At the r²SCAN level, β-SnSe (#63) (remark: doubtful: it includes the strain energy of another functional's geometry) shows a formation energy from the elements of -0.44 eV atom⁻¹. When it is measured, the formation enthalpy is -94.5 kJ/mol (β, 298 K).

At the HSE06+D3(BJ) level, EuOBr (#129) (uniaxial strain ε = +2.4% along [001]) shows a largest local magnetic moment (spin contribution) of 5.913 Bohr magnetons.

According to PBEsol, PdCo3 (P63/mmc) (spins 120° order) has a DOS within ~0.2 eV of EF of 2.672 states/eV per atom, a largest local magnetic moment (spin contribution) of 1.050 Bohr magnetons and a total energy relative to the calculation initialised with parallel magnetic moments of 338.5 meV per Co atom.

According to PBEsol, ordered Sr0.5Ca0.5NbO3 (#121) has a DOS within ~0.2 eV of EF of 0.278 states/eV per atom.

According to MS0, TiRuRhAl (#216) has a volume of 13.8 Å3/atom.

At the SevenNet-l3i5 (machine-learned potential) level, MgAl2SnO6 (R3) shows a volume of 10.1 Å3/atom.

According to LDA, InGeSb (#160) has a DOS within ~0.2 eV of EF of 0.406 states/eV per atom and a mean Fermi velocity ⟨vF⟩ of 8.708 10⁵ m/s.

At the PBEsol level, Y2CoNi4Si3 (#115) (uniaxial strain ε = -1% along [100]) shows a computed band gap of 0.00 eV.

According to HSEsol, Pt4PdNi5 (#123) has a total magnetic moment per atom of 0.72 μB/atom.

At the SCAN level, CaLa2Se3 (#164) (remark: doubtful: it includes the strain energy of another functional's geometry) shows a formation energy from the elements of -2.22 eV atom⁻¹.

At the MACE-MPA-0 (machine-learned potential) level, Ga2Al3O8 (#12) (uniaxial strain ε = -0.5% along [100]) shows a volume of 10.1 Å3/atom.

At the r²SCAN level, GaAl2BN4 (Imm2) shows a computed direct band gap of 3.179 eV.

According to BEEF-vdW, Mn2Ir (#227) has a formation energy from the elements of -0.03 eV atom⁻¹.

At the PBEsol level, BaAl2TiO6 (R-3) shows a polycrystalline shear modulus in the Voigt-Reuss-Hill approximation of 55.86 GPa, an E_Hill of 144.7 GPa, an elastic stiffness c11 of 279.0 GPa, an elastic stiffness c12 of 79.99 GPa and an elastic stiffness c13 of 39.62 GPa.

At the HSE06 level, Nb3Mn5Co3Ga (#156) shows a computed band gap of 0.00 eV.

According to rev-vdW-DF2, TaCoTe2 (#14) (external pressure of 6 GPa) has a DOS within ~0.4 eV of EF of 0.735 states/eV per atom.

At the r²SCAN level, Ba2CuCl6 (#139) shows a formation energy from the elements of -2.14 eV atom⁻¹.

At the HSE06 level, FeCoPd4Ni10 (#12) (uniaxial strain ε = -0.5% along [010]) shows a computed band gap of 0.00 eV.

At the BEEF-vdW level, BaCa2Sn4 (#71) shows a volume of 34.1 Å3/atom.

At the rVV10 level, C2H12B2N2 (#14) shows a formation energy from the elements of -0.26 eV atom⁻¹.

According to HSE06+D3(BJ), TaWS2Se2 (Pm) (remark: doubtful: it includes the strain energy of another functional's geometry) has a formation energy from the elements of -0.91 eV atom⁻¹.

At the MS2 level, Cs2HI (#127) (+1% (001) biaxial strain) shows a computed direct band gap of 3.482 eV.

At the PBEsol level, LiGeBiSe3 (P3m1) shows a conduction-band effective mass of 0.22 mₑ.

According to r²SCAN, Cd2WNbN4 (#187) has a DOS within ~0.2 eV of EF of 0.356 states/eV per atom.

At the HSE06+BSE level, NaLiZrF6 (#149) (lattice parameters set to NaLiTiF6 values) shows a binding energy of the lowest Q = 0 exciton of 3.281 eV, an energy of the first bright exciton of 6.375 eV and a 589 nm refractive index with excitonic contributions included of 1.575.

At the PET-MAD-S 1.6 (machine-learned potential) level, Rb2K2AgAuSb2 (#6) shows a frequency of the lowest Γ-point optical mode (negative values denote imaginary frequencies) of 29.24 cm-1.

At the LDA level, hexagonal Li3Sb (P63/mmc) (+2.4% biaxial strain in the (0001) plane) shows an energy difference ΔE with respect to the unstrained lattice of 6.334 meV/atom and a mean in-plane stress (negative in compression) of 2.186 GPa.

According to SevenNet-0 (machine-learned potential), In2Ga2PSb3 (P3m1) (-2.4% biaxial strain in the (0001) plane) has an energy difference ΔE with respect to the unstrained lattice of 6.617 meV/atom and a mean in-plane stress (negative in compression) of -1.471 GPa.

According to PBEsol, TaCo (#129) (remark: doubtful: it relaxed to a cell whose proportions differ from the given one's by over 8%) has a DOS within ~0.2 eV of EF of 1.219 states/eV per atom, a mean Fermi velocity ⟨vF⟩ of 2.634 10⁵ m/s, a spin polarisation in the vicinity of the Fermi level of -13.09 % and a largest local magnetic moment (spin contribution) of 0.157 Bohr magnetons.

According to PET-MAD-S 1.6 (machine-learned potential), Cs2Li4Ac2BiSb3 (#8) has a formation energy from the elements of -0.92 eV atom⁻¹.

According to GW (G0W0@r2SCAN), Ca3V2O8 (C2/m) (-2.25% uniaxial strain along [010], other dimensions held) has a computed direct band gap of 6.030 eV. In experiments on unstrained Ca3V2O8 (R3c), the optical gap is 3.5 eV (fundamental absorption boundary, optical absorption).

According to PBEsol, Sc3S2 (#166) (-4.5% (10-10) biaxial strain) has a volume of 18.0 Å3/atom.